First-principles data

## Y3RuNi2 (P4/mmm), (110) surface, 9.4 Å film
DFT (r2SCAN) results
theoretical E_g: 0.00 eV

## rhombohedral LiTbSe₂ (R-3m, No. 166), (11-20) facet, film 4.0 angstroms in thickness
hybrid DFT (HSE06) results
theoretical E_g: 3.54 eV